DFT results

Q: What does PET-OMat-S (machine-learned potential) give for CaMn2Bi2 (space group P21/m) (remark: not the ground state)?
A: The E_f is -0.07 eV atom⁻¹.